The (2 2 1) face of CeTa3 (Pm-3m, No. 221) was studied in PBE, where its surface energy σ equals 0.88 J m⁻².

The hydrogen interstitial (H(i)) in Pd5Sr3Y2 (P4/mmm, No. 123) was studied in LDA, where its E_b of one added H atom equals 0.81 eV, its effective volume of one added hydrogen atom equals 1.9 Å3 and its net cell magnetic moment change ΔM for one added H atom equals 0.00 μ_B.

BiIO6 (R3, No. 146) was studied in r2SCAN+rVV10, where its magnetization M equals 0.00 μB per atom.

The (10-14) surface of La2Rh3Ga (R-3m) was studied in r2SCAN+rVV10, where its surface energy σ equals 1.59 J m⁻².

Within Quantum ESPRESSO (PBE, equivalent core), the CH2-bridged dimer HO–Si(NH)(O)–CH2–Si–H with +0.5% applied strain is found to have a ΔBE(O 1s) of 0.66 eV and a Si 2p chemical shift for the left atom of 2.90 eV.

Within VASP (PBEsol with hybrid band edges), niobium-doped WS2 with a dopant concentration of 10^17 cm⁻³, grown at 900 °C and anion share 0 (remark: an upper limit) is found to have a log10 of the number of compensating elementary charges per cm³ of 12.

CaRhGe (Pnma) was studied in PBEsol, where its magnetization M equals 0.00 μB per atom.

Within r2SCAN, CCo2ScSi (Cmcm, No. 63) is found to have a mass density of 5.68 g/cm^3, a ΔE vs. competing phases of -39 meV/atom, a cohesive energy of 5.69 eV/atom and a density of states at the Fermi level of 0.30 per eV per atom.

Within r2SCAN, InPt (P6/mmm, No. 191) is found to have an average volume per atom of 20.5 Å³ per atom.

Within r2SCAN+rVV10, the (01-12) face of Br2F6Na3Ta (P-3, No. 147) is found to have a surface energy σ of 0.16 J m⁻².

IInO6Zn (P42nm, No. 102) was studied in HSE06+D3, where its average volume per atom equals 11.4 Å³ per atom.

GdPd2Ga3 (P6/mmm) was studied in r2SCAN (remark: the magnetic order is undecided), where its magnetization M equals 0.00 μB per atom.

AgAuBe68 (P3, No. 143) was studied in r2SCAN, where its average volume per atom equals 8.3 Å³ per atom.

Within r2SCAN, Si: silicon with 2 Si removed, in charge state +1, structure 5427f2 is found to have an energy relative to the initial configuration of -1.61 eV.

Cs2InLi3O4 (Ibam, No. 72) was studied in r2SCAN, where its magnetization M equals 0.00 μB per atom.

Within r2SCAN, Ra2SrTeO6 (Fm-3m) is found to have a magnetization M of 0.00 μB per atom.